{"compound": "AgBSe2", "space_group": "I-42d", "system": "Ag and B on each other's sites, charge: 0", "method": "DFT (r2SCAN)", "remark": "ends as another defect, in which an exchanged atom lies far from the site that it was given", "energy to exchange two nearby atoms [eV]": 2.56}